Crystal  Space group  Functional  Result
Y6ZnSe3S2  C2/m  DFT-r2SCAN  nearest neighbours (Y–Zn) 2.78 Å; nearest neighbours (Y–S) 2.80 Å; nearest neighbours (Y–Se) 2.91 Å
orthorhombic Cs₂ZrSe₃  Cmcm  r²SCAN+rVV10  elastic constant (C11) 31.3 GPa; elastic constant (C12) 16.3 GPa; elastic constant (C13) 10.2 GPa; elastic constant (C22) 44.6 GPa; elastic constant (C23) 15.0 GPa; elastic constant (C33) 55.6 GPa
orthorhombic SnBrCl  Pnma  r²SCAN+rVV10  hole mass (along b) 1.0 m_e; hole mass (along a) 1.2 m_e; hole mass (along c) 3.0 m_e
tetragonal YAg₈Zn₄  I4/mmm  DFT-r2SCAN  mean Bader charge (Y) 1.78 e; mean Bader charge (Ag) -0.29 e; mean Bader charge (Zn) 0.14 e
triclinic C₇H₈CuIN₂O  P1̄  r²SCAN+rVV10  quadrupole coupling size (O) 12.7 MHz; highest NQR line (O) 3.52 MHz; field gradient Vzz (I) -19.4 ×10²¹ V/m²; field gradient's asymmetry (I) 0.98; quadrupole coupling size (I) 322 MHz; highest NQR line (I) 85.5 MHz
tetragonal Na₅HgF₈  I4̄  DFT-r2SCAN  electron effective mass 28.00 electron masses
orthorhombic La₂Ir₃Ge₅  Ibam  DFT-r2SCAN  electrons per atom (filled shells, La 5d) 2.2; band centre from the Fermi level (filled shells, La 5d) -2.96 eV; electrons per atom (filled shells, La 4f) 0.2; band centre from the Fermi level (filled shells, La 4f) -2.04 eV; electrons per atom (filled shells, Ir 5d) 8.0; band centre from the Fermi level (filled shells, Ir 5d) -3.08 eV
triclinic V₄O₃F₉  P1  r²SCAN+U  energy above hull 2 meV/atom; density 3.51 g/cm³
monoclinic K₂SnBr₆  -  r²SCAN+rVV10  distance to the next valence band 0.00 eV
trirutile LiNbWO₆  -  DFT-HSE06  calculated band gap 3.90 eV
tetragonal Ru₂CrAl  P4/mmm  DFT-r2SCAN  absorption of a small sphere in water (400 to 700 nm) 8.7 μm²/μm³; absorption of a small sphere in water (700 to 1350 nm) 2.8 μm²/μm³
hexagonal Zr₅TiIn₃  P6₃/mcm  DFT-r2SCAN  states at the Fermi level 0.83 per eV per atom
tetragonal CsNa₂MnO₄  I4̄2m  r²SCAN+U  field gradient Vzz (Cs) -2.98 ×10²¹ V/m²; field gradient's asymmetry (Cs) 0.00; quadrupole coupling size (Cs) 0.247 MHz; highest NQR line (Cs) 0.053 MHz; field gradient Vzz (Na) 1.49 ×10²¹ V/m²; field gradient's asymmetry (Na) 0.00
Nb5O9  P-1  DFT-r2SCAN  formation energy -2.64 eV per atom
AgSeF6  Fm-3m  DFT-r2SCAN  interband ε2 (0.5 eV) 0.00; interband ε2 (0.75 eV) 0.00; interband ε2 (1 eV) 0.12; interband ε2 (1.25 eV) 2.0; interband ε2 (1.5 eV) 6.1; interband ε2 (2 eV) 0.22
monoclinic C₆H₈FeN₁₀O₂S₂  C2/c  r²SCAN+rVV10  mean Bader charge (Fe) 1.70 e; mean Bader charge (C) 0.87 e; mean Bader charge (O) -1.26 e; mean Bader charge (N) -0.82 e; mean Bader charge (H) 0.41 e; mean Bader charge (S) 0.24 e